Q: What does DFT (PBEsol) give for TiNiAl4 in P-1?
A: The electronic density of states near the Fermi level (within about 0.4 eV) is 0.530 states/eV per atom and the total-energy difference E − E(ordered F222) is -94.07 meV atom⁻¹.

Task: estimate the TASK result for arsenic dioxide in Im-3m.
Answer: electronic density of states near the Fermi level (within about 0.4 eV) 0.417 states/eV per atom

Task: estimate the PBEsol+SOC result for KScTe4 in P4/nbm.
Answer: electronic density of states near the Fermi level (within about 0.4 eV) 0.306 states/eV per atom

Q: What does AM05 give for ZrNbFe2P2 in Pmn21 (+4.5% shear strain between [001] and [010]) (remark: doubtful: the average over energy may be far from the value at the Fermi level itself, and can even change the other way)?
A: The electronic density of states near the Fermi level (within about 0.4 eV) is 0.666 states/eV per atom.

Task: estimate the DFT (PBEsol) result for AuInNi8Sn2 in P3m1 (at 8 GPa).
Answer: electronic density of states near the Fermi level (within about 0.4 eV) 0.807 states/eV per atom

Q: What does SG4 give for Ag8In3Sn in R3m (remark: doubtful: the k-mesh, or the interpolation on it, may be too coarse)?
A: The electronic density of states near the Fermi level (within about 0.4 eV) is 0.330 states/eV per atom.

Q: What does DFT (PBEsol) give for Ba7Y3O2 in Cmmm?
A: The electronic density of states near the Fermi level (within about 0.4 eV) is 1.489 states/eV per atom, the polycrystalline shear modulus in the Voigt-Reuss-Hill approximation is 12.13 GPa, the E_VRH is 30.99 GPa, the νH is 0.277, the longitudinal wave velocity of the polycrystalline aggregate is 2.825 km s⁻¹ and the isotropic aggregate VS is 1.568 km s⁻¹.

Q: What does r2SCAN+SOC give for Au3Ba8Cu3Zn2 in P1?
A: The electronic density of states near the Fermi level (within about 0.4 eV) is 0.748 states/eV per atom.

Task: estimate the DFT (PBEsol) result for MnNi12Pt3 in P4/mmm.
Answer: electronic density of states near the Fermi level (within about 0.4 eV) 1.435 states/eV per atom, spin polarization near the Fermi level -36.63 % and largest atomic spin magnetic moment 3.157 Bohr magnetons

Task: estimate the r2SCAN meta-GGA result for CdSr4Zn in P4/nmm (at the lattice parameters of Ba4ZnCd).
Answer: electronic density of states near the Fermi level (within about 0.4 eV) 0.882 states/eV per atom

Q: What does DFT (PBEsol) give for TiCoSi in Pnma (-0.8% biaxial strain in the (001) plane)?
A: The electronic density of states near the Fermi level (within about 0.4 eV) is 0.765 states/eV per atom, the strain-induced change in total energy is 1.761 meV atom⁻¹ and the average in-plane stress (σxx + σyy)/2 (tensile > 0) is -2.605 GPa.

Task: estimate the SOGGA result for IrPb in Cmcm.
Answer: electronic density of states near the Fermi level (within about 0.4 eV) 0.605 states/eV per atom

Q: What does r2SCAN meta-GGA give for CuIO6Sr in P-31c (-3% equibiaxial strain in (0001)) (remark: doubtful: the average over energy may be far from the value at the Fermi level itself, and can even change the other way)?
A: The electronic density of states near the Fermi level (within about 0.4 eV) is 0.556 states/eV per atom.

Q: What does SOGGA give for anticotunnite magnesium silicide?
A: The electronic density of states near the Fermi level (within about 0.4 eV) is 0.236 states/eV per atom.

Q: What does r2SCAN meta-GGA give for BaO6SrTaZr in P4/nmm (+0.75% shear deformation between [001] and [110])?
A: The electronic density of states near the Fermi level (within about 0.4 eV) is 0.197 states/eV per atom, the strain-induced change in total energy is 0.179 meV atom⁻¹ and the τ_shear is 0.537 GPa.

Task: estimate the r2SCAN-L result for Zr2VAl3 in R-3m (no spin).
Answer: electronic density of states near the Fermi level (within about 0.4 eV) 0.875 states/eV per atom

Task: estimate the DFT (PBEsol) result for HfZr2VN4 in Cm.
Answer: electronic density of states near the Fermi level (within about 0.4 eV) 0.407 states/eV per atom and largest atomic spin magnetic moment 0.934 Bohr magnetons

Task: estimate the r2SCAN meta-GGA result for V11Mo in Immm.
Answer: electronic density of states near the Fermi level (within about 0.4 eV) 1.478 states/eV per atom

Task: estimate the rVV10 result for Al2B5N8Sc in P3m1.
Answer: electronic density of states near the Fermi level (within about 0.4 eV) 0.110 states/eV per atom

Task: estimate the r2SCAN meta-GGA result for niobium disulfide in P63/mmc.
Answer: electronic density of states near the Fermi level (within about 0.4 eV) 0.573 states/eV per atom

Task: estimate the PBEsol+D3(BJ) result for NpSi3 in P4/mmm (+0.8% equibiaxial strain in (001)).
Answer: electronic density of states near the Fermi level (within about 0.4 eV) 1.091 states/eV per atom, largest atomic spin magnetic moment 1.958 Bohr magnetons, strain-induced change in total energy 2.046 meV atom⁻¹ and average in-plane stress (σxx + σyy)/2 (tensile > 0) 2.395 GPa

Task: estimate the r2SCAN meta-GGA result for Pd8Sn3 in C2/m (uniaxial ε_[100] = +4.5%, ε⊥ = 0) (remark: doubtful: the average over energy may be far from the value at the Fermi level itself, and can even change the other way).
Answer: electronic density of states near the Fermi level (within about 0.4 eV) 0.431 states/eV per atom

Task: estimate the DFT (PBEsol) result for Ag3CuO12V4 in Immm (-1.5% equibiaxial strain in (001)) (remark: doubtful: the average over energy may be far from the value at the Fermi level itself, and can even change the other way).
Answer: electronic density of states near the Fermi level (within about 0.4 eV) 0.357 states/eV per atom

Task: estimate the HSEsol result for B4FeNi7 in Cmm2.
Answer: electronic density of states near the Fermi level (within about 0.4 eV) 0.337 states/eV per atom, spin polarization near the Fermi level -20.34 % and largest atomic spin magnetic moment 3.004 Bohr magnetons

Q: What does r2SCAN meta-GGA give for AgN4Sr8 in R-3m?
A: The electronic density of states near the Fermi level (within about 0.4 eV) is 0.240 states/eV per atom.

Q: What does r2SCAN meta-GGA give for Al4La2NOSi4 in P4/mmm (at the lattice parameters of La2Rh4Si4ON)?
A: The electronic density of states near the Fermi level (within about 0.4 eV) is 0.507 states/eV per atom.

Q: What does r2SCAN+rVV10 give for Co6NiTa2Ti2 in P3m1?
A: The electronic density of states near the Fermi level (within about 0.4 eV) is 0.853 states/eV per atom.

Q: What does DFT (PBEsol) give for Mg2N2Ni3Y3 in R-3m?
A: The electronic density of states near the Fermi level (within about 0.4 eV) is 0.562 states/eV per atom.

Task: estimate the EV93 result for Ba2Ir3O8 in C2/m (+1.2% equibiaxial strain in (001)) (remark: doubtful: the average over energy may be far from the value at the Fermi level itself, and can even change the other way).
Answer: electronic density of states near the Fermi level (within about 0.4 eV) 0.471 states/eV per atom

Task: estimate the HSE06 hybrid DFT result for AgAu5Pd6 in P2/m.
Answer: electronic density of states near the Fermi level (within about 0.4 eV) 0.426 states/eV per atom

Q: What does DFT (PBEsol) give for Pd15Pt in P-6m2 (at the lattice parameters of PtAu15)?
A: The electronic density of states near the Fermi level (within about 0.4 eV) is 2.164 states/eV per atom.

Task: estimate the DFT-LDA result for anticotunnite magnesium germanide (-1.6% equibiaxial strain in (001)).
Answer: electronic density of states near the Fermi level (within about 0.4 eV) 0.213 states/eV per atom, strain-induced change in total energy 3.997 meV atom⁻¹ and average in-plane stress (σxx + σyy)/2 (tensile > 0) -2.007 GPa